Formula	Space group	Theory	Shear elastic modulus [GPa]	E [GPa]
Ru1 Zn5	I4/m, #87	PBEsol	53	140